DFT results

Q: What does r2SCAN+U and HSE06 give for ZnMn2GeO6 (space group R3) (remark: signs depend on the cell's orientation)?
A: The piezoelectric stress coefficient (e11) is 0.20 C/m², the piezoelectric stress coefficient (e14) is -0.16 C/m², the piezoelectric stress coefficient (e15) is -0.29 C/m², the piezoelectric stress coefficient (e22) is -0.20 C/m², the piezoelectric stress coefficient (e31) is -0.91 C/m² and the piezoelectric stress coefficient (e33) is -1.10 C/m².

Task: estimate the r2SCAN+U and HSE06 result for SrMnIrO6 (space group P312) (remark: signs depend on the cell's orientation).
Answer: piezoelectric stress coefficient (e14) -0.19 C/m² and piezoelectric stress coefficient (e22) 0.09 C/m²

Q: What does r2SCAN give for gittinsite (CaZrSi2O7) (remark: signs depend on the cell's orientation)?
A: The piezoelectric stress coefficient (e34) is -0.75 C/m² and the piezoelectric stress coefficient (e36) is -0.06 C/m².

Q: What does r2SCAN+U and HSE06 give for VP2O7 (space group Fdd2) (remark: signs depend on the cell's orientation)?
A: The piezoelectric stress coefficient (e15) is 0.01 C/m², the piezoelectric stress coefficient (e24) is -0.15 C/m², the piezoelectric stress coefficient (e31) is 0.14 C/m², the piezoelectric stress coefficient (e32) is -0.29 C/m² and the piezoelectric stress coefficient (e33) is -0.50 C/m².

Q: What does r2SCAN+rVV10 and r2SCAN give for Se2F (space group P1) (remark: signs depend on the cell's orientation)?
A: The piezoelectric stress coefficient (e21) is -0.13 C/m², the piezoelectric stress coefficient (e22) is -0.01 C/m², the piezoelectric stress coefficient (e23) is -0.25 C/m², the piezoelectric stress coefficient (e24) is 0.02 C/m², the piezoelectric stress coefficient (e25) is -0.05 C/m² and the piezoelectric stress coefficient (e26) is 0.00 C/m².

Task: estimate the r2SCAN+rVV10 and r2SCAN result for Al4SbAs3 (space group P-43m) (remark: signs depend on the cell's orientation).
Answer: piezoelectric stress coefficient (e14) 0.07 C/m²

Q: What does r2SCAN give for ScSnF7 (space group P21) (remark: signs depend on the cell's orientation)?
A: The piezoelectric stress coefficient (e14) is -0.02 C/m², the piezoelectric stress coefficient (e16) is 0.05 C/m², the piezoelectric stress coefficient (e21) is -0.35 C/m², the piezoelectric stress coefficient (e22) is -0.37 C/m², the piezoelectric stress coefficient (e23) is -0.24 C/m² and the piezoelectric stress coefficient (e25) is -0.07 C/m².

Task: estimate the r2SCAN result for BaB2S4 (space group Cc) (remark: signs depend on the cell's orientation).
Answer: piezoelectric stress coefficient (e31) 0.07 C/m², piezoelectric stress coefficient (e32) -0.08 C/m², piezoelectric stress coefficient (e33) 0.28 C/m² and piezoelectric stress coefficient (e35) 0.16 C/m²